| formula | symmetry | case | theory | remark | top zone-centre optical mode [cm⁻¹] | experiment |
|---|---|---|---|---|---|---|
| CuLu₃Sb₂Te₂ | P4̄m2, No. 115 | - | DFT (r2SCAN) | without LO-TO splitting | 171 | - |
| KNS3 | R3m | - | DFT-PBEsol | without LO-TO splitting | 807 | - |
| Cu₃AsTe₄ | I4̄2m, No. 121 | +2% strain applied along the [100] axis | DFT-PBEsol | without LO-TO splitting | 196 | - |
| chalcopyrite CuAlSe2 | I-42d | - | DFT-PBEsol | without LO-TO splitting | 360 | - |
| Ba2CdH6 | Fm-3m | - | DFT-PBEsol | without LO-TO splitting | 1189 | - |
| Sc2MgSe4 | R3m | - | DFT (r2SCAN) | without LO-TO splitting | 322 | - |
| manganese metasilicate (MnSiO₃) | R3̄, No. 148 | biaxially strained by +0.8% in the (0001) plane | HISS | without LO-TO splitting | 824 | - |
| InGa₅P₆ | P3m1, No. 156 | - | GFN1-xTB (tight binding) | without LO-TO splitting | 368 | - |
| bismuth oxytelluride (Bi₂O₂Te) | I4/mmm, No. 139 | biaxially strained by -1.6% in the (001) plane | hybrid DFT (HSE06) | without LO-TO splitting | 421 | - |
| CoAl5 | Pmmm | - | DFT (r2SCAN) | without LO-TO splitting | 431 | - |
| Ti₄CdAg | P4/mmm, No. 123 | - | DFT-PBEsol | without LO-TO splitting | 282 | - |
| KBrCl₂ | R3̄m, No. 166 | in the RbBrCl₂ lattice | hybrid DFT (HSE06) | without LO-TO splitting | 278 | - |
| In₃Ga₂P₃Bi₂ | R3m, No. 160 | - | DFT (r2SCAN) | without LO-TO splitting | 374 | - |
| lithium orthotantalate (Li₃TaO₄) | I4̄2m, No. 121 | in the Li₃VO₄ lattice | PET-OMat-S (machine-learned potential) | without LO-TO splitting | 830 | - |
| RhPdO₂ delafossite | - | -2% strain applied along the [112̄0] axis | DFT-PBEsol | without LO-TO splitting | 672 | unstrained RhPdO2 (delafossite, R-3m): highest zone-centre phonon = 664 cm⁻¹ (A1g, highest of Raman-active modes only, Raman scattering) |
| InAl₂N₃ | P3m1, No. 156 | +2% strain applied along the [0001] axis | DFT-PBEsol | without LO-TO splitting | 756 | - |